Simulation summary

According to r²SCAN+rVV10, K3Tl4I8 (C2/m) has an average Bader charge of K of 0.83 e, an average Bader charge of Tl of 0.62 e and an average Bader charge of I of -0.62 e.

According to r2SCAN meta-GGA, ZnH2P2O7 (C2/c, monoclinic) has an average Bader charge of Zn of 1.51 e, an average Bader charge of H of 0.67 e, an average Bader charge of P of 3.88 e and an average Bader charge of O of -1.52 e.

According to r²SCAN+U, CuCr3O8 (C2/m) has an average Bader charge of Cu of 1.04 e, an average Bader charge of Cr of 2.11 e and an average Bader charge of O of -0.92 e.

According to r2SCAN meta-GGA, Ti5AuGa4 (P4/mmm, tetragonal) has an average Bader charge of Ti of 1.02 e, an average Bader charge of Au of -1.20 e and an average Bader charge of Ga of -0.98 e.